Computed values

crystal	space group	case	functional	remark	result
CsCl-type RuTi	-	-1.5% uniaxial deformation along [111]	WC	-	density of states within about 0.2 eV of the Fermi level 0.255 states/eV per atom; mean Fermi velocity 7.201 10⁵ m/s
InAlSe2	C2/m	on the lattice of InAlS2	PBEsol	-	density of states within about 0.2 eV of the Fermi level 0.064 states/eV per atom
Pt7Te	Fm-3m	-	r²SCAN	-	density of states within about 0.2 eV of the Fermi level 1.334 states/eV per atom
CaYC4	Cmmm	-	PBEsol	-	density of states within about 0.2 eV of the Fermi level 0.151 states/eV per atom
MgNbZn2	P4/mmm	in the unit cell of NbZn2Al	optB86b-vdW	-	density of states within about 0.2 eV of the Fermi level 0.434 states/eV per atom; mean Fermi velocity 4.399 10⁵ m/s
CoIr2Ni	I-4m2	-	PBEsol	-	density of states within about 0.2 eV of the Fermi level 1.218 states/eV per atom; mean Fermi velocity 3.289 10⁵ m/s; shear modulus (Hill average) 173.9 GPa; Young's modulus (Hill average) 443.1 GPa; elastic constant C11 468.9 GPa; elastic constant C12 257.7 GPa
Se6SnTaTi	P3m1	under biaxial strain of -2% in the (10-10) plane	vdW-DF-C09	-	density of states within about 0.2 eV of the Fermi level 0.334 states/eV per atom
β-tin	-	-1.5% uniaxial deformation along [110]	TPSS	-	density of states within about 0.2 eV of the Fermi level 0.476 states/eV per atom; mean Fermi velocity 12.69 10⁵ m/s
GdIr	P63/mmc	-	r²SCAN	-	density of states within about 0.2 eV of the Fermi level 0.646 states/eV per atom; mean Fermi velocity 4.286 10⁵ m/s; spin polarisation near the Fermi level 35.49 %; largest spin moment on one atom 6.863 μB
AlNbTiW	P4mm	at a pressure of 7.5 GPa	PBEsol	-	density of states within about 0.2 eV of the Fermi level 0.534 states/eV per atom; mean Fermi velocity 2.951 10⁵ m/s
CHfSbTa	P63mc	-	LDA (VWN)	-	density of states within about 0.2 eV of the Fermi level 0.282 states/eV per atom
MoPd	Pmma	-	r²SCAN+rVV10	-	density of states within about 0.2 eV of the Fermi level 0.757 states/eV per atom; mean Fermi velocity 3.861 10⁵ m/s
AlPdRh2	P4/mmm	in the unit cell of Rh2CuAl	HSE06	-	density of states within about 0.2 eV of the Fermi level 0.587 states/eV per atom; mean Fermi velocity 4.264 10⁵ m/s
C2NTi3	I4/mmm	in the unit cell of Zr3C2N	r²SCAN	-	density of states within about 0.2 eV of the Fermi level 0.349 states/eV per atom
CoPt5	P4/mmm	-	PBEsol	-	density of states within about 0.2 eV of the Fermi level 1.381 states/eV per atom; spin polarisation near the Fermi level -7.92 %; shear modulus (Hill average) 86.12 GPa; Young's modulus (Hill average) 233.9 GPa; elastic constant C11 467.9 GPa; elastic constant C12 157.0 GPa
Co2HfSi2	I4/mmm	under biaxial strain of +0.75% in the (100) plane	TM	-	density of states within about 0.2 eV of the Fermi level 0.443 states/eV per atom; energy relative to the unstrained cell 1.625 meV/atom; mean in-plane stress, positive in tension 2.755 GPa
C2Ge2SnTa5	R3m	-	PBEsol	-	density of states within about 0.2 eV of the Fermi level 0.681 states/eV per atom
Mn2FeSi	F-43m	on the lattice of Mn2FeGe	PBEsol	doubtful	density of states within about 0.2 eV of the Fermi level 0.415 states/eV per atom; mean Fermi velocity 1.585 10⁵ m/s; spin polarisation near the Fermi level 69.07 %; largest spin moment on one atom 2.384 μB
Al3Ge	Fm-3m	-	PBEsol	doubtful: the k-mesh, or the interpolation on it, may be too coarse	density of states within about 0.2 eV of the Fermi level 0.379 states/eV per atom; mean Fermi velocity 12.51 10⁵ m/s
Hf2NZr	Immm	-	HSE06	-	density of states within about 0.2 eV of the Fermi level 0.395 states/eV per atom; mean Fermi velocity 4.240 10⁵ m/s
AlIn2N2Sb	P3m1	-	r²SCAN	doubtful	density of states within about 0.2 eV of the Fermi level 0.236 states/eV per atom
Ag2CuPt3	P-3m1	-	HSEsol	-	density of states within about 0.2 eV of the Fermi level 0.301 states/eV per atom
CuNb	Cmcm	in the unit cell of NbIr	PBEsol	-	density of states within about 0.2 eV of the Fermi level 1.010 states/eV per atom; mean Fermi velocity 2.605 10⁵ m/s; Drude plasma energy (mean over directions) 3.789 eV; resistivity times mean free path, ρλ (mean over directions) 11.35 10⁻¹⁶ Ω m²
AsLa4PSb2	P2/m	+1% uniaxial deformation along [001]	rev-vdW-DF2	-	density of states within about 0.2 eV of the Fermi level 0.142 states/eV per atom